First-principles data

Q: What does PET-OMAD-S (machine-learned potential) give for LaTiSi [P4/nmm]?
A: The E_form is -0.57 eV atom⁻¹.

Q: What does WC give for MgLaAlPb₂ [P3m1]?
A: The E_form is -0.27 eV atom⁻¹.

Task: estimate the DFT-r2SCAN result for ScAuSe₂ [R3̄m].
Answer: E_form -1.20 eV atom⁻¹

Q: What does DFT-r2SCAN give for Ti2ZnAl3 [P63/mmc]?
A: The E_form is -0.40 eV atom⁻¹.

Task: estimate the optB86b-vdW result for GeMo₂SiSb₂ [P4̄m2].
Answer: E_form -0.04 eV atom⁻¹

Task: estimate the DFT-HSE06 result for Ba₃Zr₂SnO₉ [P3̄m1] (remark: doubtful: it includes the strain energy of another functional's geometry).
Answer: E_form -3.10 eV atom⁻¹

Q: What does BEEF-vdW give for Cr₂Ni₃AuPd₂ [Fmmm]?
A: The E_form is 0.07 eV atom⁻¹.

Q: What does DFT-PBEsol give for Ag₂ZnGa [Cmmm]?
A: The E_form is -0.02 eV atom⁻¹.

Task: estimate the DFT-r2SCAN result for LuTiSi [P4/nmm].
Answer: E_form -0.73 eV atom⁻¹

Q: What does DFT-r2SCAN give for Na₂InAlSe₄ [I4̄]?
A: The E_form is -1.12 eV atom⁻¹.

Q: What does DFT-r2SCAN give for RuPSe [P2₁/c]?
A: The E_form is -0.54 eV atom⁻¹.

Q: What does PBEsol+D3(BJ) give for Rb₅BrI₄ [I4/mmm]?
A: The E_form is -2.03 eV atom⁻¹.